Compound; Symmetry; Case; Functional; Remark; E_form [eV]; experiment
Ba3Sr3GaBiO2; P-4m2, tetragonal; neutral V_Sr (12-fold site), 30-atom cell, chemical potentials of the pure elements; PET-OMat-S (machine-learned potential); -; 0.22; -
InAlP2; P-4m2; neutral In-on-P antisite, 32-atom cell, from the pure elements; DFT (PBE); doubtful: it includes the strain energy of another functional's geometry; 3.69; -
Ca3In2As4; Pnnm, orthorhombic; neutral V_As (7-fold site), 36-atom cell, chemical potentials of the pure elements; DFT (PBEsol); doubtful; 1.79; -
ordered Sn0.25Ge0.25Si0.5O2; Immm, orthorhombic; neutral V_O (next to 2 Si), 36-atom cell, chemical potentials of the pure elements; LAK; doubtful: it includes the strain energy of another functional's geometry; 4.38; -
YPtCu4; F-43m; neutral Cu-on-Y antisite, 24-atom cell, from the pure elements; PET-OMat-S (machine-learned potential); -; 2.67; -
MgSnSb2; R3m; neutral Cu interstitial, 28-atom cell, from the pure elements; SevenNet-l3i5 (machine-learned potential); -; 0.33; -
ordered Sc0.75Al0.25N; R-3m, rhombohedral; neutral V_Sc (site 1 of 2), 32-atom cell, chemical potentials of the pure elements; DFT (PBEsol); -; 9.55; -
Mg2GeSiO6; R3; neutral O vacancy (site 1 of 2), 40-atom cell, from the pure elements; DFT (PBE); doubtful: it includes the strain energy of another functional's geometry; 5.68; -
ordered MoS0.5Te1.5; P3m1, trigonal; neutral V_Te (site 2 of 3), 24-atom cell, chemical potentials of the pure elements; rVV10; -; 2.30; -
Pb2HfTiO6; P4mm; neutral Ti vacancy, 40-atom cell, from the pure elements; DFT (PBEsol); -; 12.38; -
Zr3Ti2Si3; P63/mcm, hexagonal; neutral V_Zr, 32-atom cell, chemical potentials of the pure elements; DFT (r2SCAN); -; 4.06; -
ordered Sn0.25Si0.75; R3m, rhombohedral; neutral Si_Sn, Si-rich limit, 28-atom supercell; DFT (PBE); -; 0.08; -
GaAl2N3; Cm; neutral O interstitial, 36-atom cell, from the pure elements; DFT (LDA); doubtful: it includes the strain energy of another functional's geometry; 0.57; -
1T-PtSe2; P-3m1; neutral Pt vacancy, under -2% of biaxial strain in the (0001) plane, 27-atom cell, Se-rich; SevenNet-0 (machine-learned potential); doubtful: it includes the strain energy of another functional's geometry; 0.44; -
ordered WGe0.75Si1.25; Pm, monoclinic; neutral V_Si (site 5 of 5), 24-atom cell, chemical potentials of the pure elements; SevenNet-0 (machine-learned potential); -; 0.78; -
C; Fmmm, orthorhombic; neutral V_C, 24-atom cell, chemical potentials of the pure elements; SCC-DFTB+LJ (tight binding); doubtful: it includes the strain energy of another functional's geometry; 8.21; C (graphite, P63/mmc): vacancy formation energy 7 eV (experimental estimate)